Within DFT (r2SCAN), a neutral native Ca interstitial in hexagonal CaYPt4In2 (space group P-6m2) (32-atom cell) is found to have a density of states within about 0.4 eV of the Fermi level of 0.416 states/eV per atom.
tetragonal Sc2FeIn(110) (space group P4/mmm) (4.5 Å film) was studied in DFT (r2SCAN), where its mean distance to the nearest neighbour equals 2.464 Å, its distance between the film's outermost nuclei equals 2.590 Å and its shortest distance between two atoms equals 2.280 Å.